Calculated properties

With r2SCAN, we obtain for Pt9AuGa2 [P4/mmm, tetragonal] a colour CIELAB (L*) of 85, a colour CIELAB (a*) of -5, a colour CIELAB (b*) of 5 and a colour CIELAB (C*) of 7.
With r2SCAN, we obtain for Hf2ZrIn [I4/mmm, tetragonal] a colour CIELAB (L*) of 80, a colour CIELAB (a*) of -5, a colour CIELAB (b*) of 4 and a colour CIELAB (C*) of 6.
Calculations on Sc2CoPdC [P4/mmm] with r2SCAN yield a colour CIELAB (L*) of 73, a colour CIELAB (a*) of -2, a colour CIELAB (b*) of 2 and a colour CIELAB (C*) of 3.
Calculations on CaAl3 [P63/mmc, hexagonal] with r2SCAN yield a colour CIELAB (L*) of 85, a colour CIELAB (a*) of -1, a colour CIELAB (b*) of 0.00 and a colour CIELAB (C*) of 1.